When tetragonal NiLaGeN in #129 is calculated with r²SCAN, the atomic volume is 16.0 Å^3/atom.

We ran r2SCAN+rVV10 on As substituting for O (site 1 of 3) in Ca2Al2O5 in Ima2 (5% As) and found that its calculated largest Eg near the Fermi energy is 2.565 eV and its calculated E_LUMO − E_HOMO is 0.855 eV.

When monoclinic AlFeLa2O6 in #12 is calculated with GGA-PBEsol (remark: not the ground state; doubtful), the calculated largest Eg near the Fermi energy is 0.463 eV.

We ran GGA-PBEsol on an Ag dopant on a Pt site (Ag_{Pt}) in orthorhombic BiAlPt2Zr2 in #43 (1 in 8) and found that its energy of substitution is 3.05 eV.

When rhombohedral Al3Cu4 in #146 is calculated with PET-MAD-S 1.6 (machine-learned potential), the incompressibility is 115 GPa.

When the neutral P vacancy (V_{P}) (site 1 of 6) in monoclinic Al5In3P6Sb2 in #8 (48-atom cell, from the pure elements) is calculated with r2SCAN+D4+SOC (remark: doubtful: it includes the strain energy of another functional's geometry), the energy of formation is 4.56 eV.

We ran GGA-PBEsol on rhombohedral ZnCd4S4Se in #160 and found that its lowest zone-center optical phonon frequency (negative if imaginary) is 28.89 cm⁻¹.

When InGa2N2As in Imm2 is calculated with vdW-DF3-opt2, the calculated band gap Eg is 0.00 eV.

When a (110) slab of tetragonal LaSb in #123 (17.5 Å film) is calculated with DFT-LDA (remark: doubtful), the DOS near EF (about ±0.2 eV) is 0.483 states/eV per atom.

When rhombohedral PbSr4O6 in #167 is calculated with optPBE-vdW, the conduction-band effective mass is 0.39 m_e.

We ran r2SCAN+D3(BJ) on the neutral I vacancy (V_{I}) (site 1 of 2) in β-BiI (24-atom cell, Bi-rich) and found that its energy of formation is 1.33 eV.

When a two-dimensional crystal of rhombohedral HfS2 in #166 (4 layers) is calculated with MGGAC, the conduction-band effective mass is 0.47 m_e.